We ran SCAN on KBrF2 (R-3m) and found that its hole mass (harmonic mean over directions) is 2.118 m_e.